Computed values

| compound | space group | theory | average volume per atom [Å³/atom] |
|---|---|---|---|
| Ga2NiLu | Cmcm | HISS | 16.3 |
| Tl3AsSe2S | Cm | PET-OMAD-S (machine-learned potential) | 27.0 |
| Ni3ZnAl2 | P4/mmm | MACE-MPA-0 (machine-learned potential) | 12.1 |
| Pt5Ru | Amm2 | DFT (r2SCAN) | 15.1 |